Calculated properties

AlCa$_{2}$O$_{4}$ in #139 by r²SCAN → formation energy -3.0 eV per atom
BiHgBaH in #129 by mBEEF → formation energy -0.5 eV per atom
Sc$_{3}$Se$_{2}$P$_{2}$ in #12 by PBEsol → formation energy -1.4 eV per atom
Nb7Au in P4/mmm by HSE06 → formation energy -0.1 eV per atom
ScZn$_{2}$NO$_{2}$ in #36 by r²SCAN → formation energy -1.8 eV per atom
PtZn3 in P63/mmc by r²SCAN → formation energy -0.4 eV per atom
Mo$_{2}$P$_{3}$ in #187 by PBEsol → formation energy -0.6 eV per atom
Zn$_{6}$Pd$_{4}$ScZr in #107 by r²SCAN → formation energy -0.5 eV per atom
ScRbC$_{2}$O$_{6}$ in #148 by mBEEF → formation energy -2.4 eV per atom
CuNi$_{2}$Ta in #123 by HSE06 (remark: doubtful: it includes the strain energy of another functional's geometry) → formation energy 0.0 eV per atom
Pb5S4Te in R-3m by LDA → formation energy -0.6 eV per atom
Mo$_{2}$TiCN$_{2}$ in #8 by rev-vdW-DF2 (remark: doubtful: it includes the strain energy of another functional's geometry) → formation energy -0.9 eV per atom